First-principles data

* SrHfAs6 (space group Cm): DFT (r2SCAN) mean density of states in a window of roughly ±0.2 eV centred on E_F 0.360 states/eV per atom